First-principles data

ωB97X-D3(BJ) gives gaseous CaI⁻ (singlet, anion of: calcium monoiodide) a distance between Ca and I of 2.860 Å.